| crystal | space group | system | method | result | measured |
|---|---|---|---|---|---|
| Mn5Ni | Amm2, no. 38 | - | BEEF-vdW | density of states within about 0.2 eV of the Fermi energy 1.352 states/eV per atom | - |
| α-SnO | P4/nmm, no. 129 | +2.4% [110] uniaxial strain | DFT-LDA | density of states within about 0.2 eV of the Fermi energy 0.062 states/eV per atom; strain energy 5.339 meV/atom; uniaxial stress (+ tensile, − compressive) 4.302 GPa | - |
| Nb3Ir | Pm-3n | - | WC | density of states within about 0.2 eV of the Fermi energy 0.661 states/eV per atom | - |
| PdIn2F5 | P4/mmm, no. 123 | biaxially strained by +1% in the (001) plane | DFT-LDA | density of states within about 0.2 eV of the Fermi energy 0.067 states/eV per atom | - |
| YPdSi | P6_3/mmc, no. 194 | - | DFT-LDA | density of states within about 0.2 eV of the Fermi energy 0.599 states/eV per atom | - |
| CuIrI6 | C2/m, no. 12 | - | optPBE-vdW | density of states within about 0.2 eV of the Fermi energy 0.790 states/eV per atom | - |
| Au3Cu | I4/mmm | - | MS1 | density of states within about 0.2 eV of the Fermi energy 0.258 states/eV per atom; mean Fermi velocity ⟨vF⟩ 11.55 10⁵ m/s | - |
| cubic perovskite SrFeO3 | - | biaxially strained by +2% in the (001) plane | rSCAN | density of states within about 0.2 eV of the Fermi energy 0.154 states/eV per atom; spin polarisation near the Fermi level 29.27 %; maximum local spin moment 3.402 μ_B | unstrained SrFeO3 (cubic perovskite, Pm-3m): ordered moment = 2.7 μB (for Fe, 77 K, stoichiometric, helical order) |
| Sc5Rh4Cu | P4/mmm | - | DFT (r2SCAN) | density of states within about 0.2 eV of the Fermi energy 0.403 states/eV per atom | - |
| Mg2Pd6B | Fm-3m, no. 225 | - | MS-PBEl | density of states within about 0.2 eV of the Fermi energy 0.425 states/eV per atom | - |
| BaLaTi2O6 | P4/mmm, no. 123 | - | hybrid DFT (HSE06) | density of states within about 0.2 eV of the Fermi energy 0.161 states/eV per atom | - |
| TaFeNi2 | P4/mmm | - | WC | density of states within about 0.2 eV of the Fermi energy 0.847 states/eV per atom; mean Fermi velocity ⟨vF⟩ 1.847 10⁵ m/s; spin polarisation near the Fermi level -83.26 %; maximum local spin moment 1.002 μ_B | - |
| VPd6Au2 | C2/m, no. 12 | - | SOGGA | density of states within about 0.2 eV of the Fermi energy 0.995 states/eV per atom; spin polarisation near the Fermi level 27.62 %; maximum local spin moment 0.662 μ_B | - |
| Ti2Co | I4/mmm, no. 139 | +2.4% [110] uniaxial strain | r2SCAN-L | density of states within about 0.2 eV of the Fermi energy 0.792 states/eV per atom; mean Fermi velocity ⟨vF⟩ 3.296 10⁵ m/s; spin polarisation near the Fermi level -1.88 %; maximum local spin moment 0.836 μ_B | - |
| Be2Hf | P6/mmm, no. 191 | +0.75% [11-20] uniaxial strain | DFT (r2SCAN) | density of states within about 0.2 eV of the Fermi energy 0.490 states/eV per atom; mean Fermi velocity ⟨vF⟩ 5.533 10⁵ m/s; strain energy 0.499 meV/atom; uniaxial stress (+ tensile, − compressive) 1.800 GPa | - |
| Y6FeBi2 | P-62m, no. 189 | using the Y6FeSb2 cell parameters | hybrid DFT (HSE06) | density of states within about 0.2 eV of the Fermi energy 0.537 states/eV per atom; spin polarisation near the Fermi level 54.64 %; maximum local spin moment 2.858 μ_B | - |
| Sc2Ag5 | I4/mmm | - | DFT (PBEsol) | density of states within about 0.2 eV of the Fermi energy 1.012 states/eV per atom | - |
| Ba2Cu3 | R-3m | - | OFR2 | density of states within about 0.2 eV of the Fermi energy 0.531 states/eV per atom | - |
| TiNiCu2 | P2_1/m, no. 11 | biaxially strained by +0.5% in the (001) plane | DFT (r2SCAN) | density of states within about 0.2 eV of the Fermi energy 0.597 states/eV per atom; strain energy 0.525 meV/atom; mean in-plane stress σ∥ (positive = tensile) 1.384 GPa | - |
| Ru3RhCo6 | P3m1 | +4.5% uniaxial strain along [1-100] | DFT (r2SCAN) | density of states within about 0.2 eV of the Fermi energy 1.014 states/eV per atom; spin polarisation near the Fermi level -19.03 %; maximum local spin moment 2.049 μ_B | - |
| Mo2Ag2CoAl3 | P4mm, no. 99 | - | DFT (PBEsol) | density of states within about 0.2 eV of the Fermi energy 0.691 states/eV per atom; spin polarisation near the Fermi level -9.86 %; Voigt–Reuss–Hill shear modulus 64.72 GPa; VRH Young's modulus 170.7 GPa; C11 208.4 GPa; C12 164.2 GPa | - |
| Hf5In2N3 | R-3m, no. 166 | - | N12 | density of states within about 0.2 eV of the Fermi energy 0.365 states/eV per atom | - |
| PtCuGaCd | F-43m, no. 216 | - | WC | density of states within about 0.2 eV of the Fermi energy 0.305 states/eV per atom; mean Fermi velocity ⟨vF⟩ 10.73 10⁵ m/s | - |
| Fe3As | Pm-3n, no. 223 | - | PBEsol+SOC | density of states within about 0.2 eV of the Fermi energy 0.674 states/eV per atom; maximum local spin moment 2.251 μ_B; magnitude of the largest atomic orbital magnetic moment 0.051 μ_B | - |